At the r2SCAN level, Cd_{Ti} in rhombohedral BaTiO3 shows a r_min(Cd–O), charge state q = 0 of 2.19 Å and a displacement of Cd from the lattice site in charge state 0 of 0.12 Å. At the r2SCAN level, Cd on Sr's site in Aurivillius-phase SrBi2Ta2O9 [Cmc21] (remark: this charge state isn't settled) shows a r_min(Cd–O), charge state q = +2 of 2.25 Å, a displacement of Cd from the lattice site in charge state +2 of 0.32 Å, a r_min(Cd–O), charge state q = +1 of 2.30 Å and a displacement of Cd from the lattice site in charge state +1 of 0.13 Å.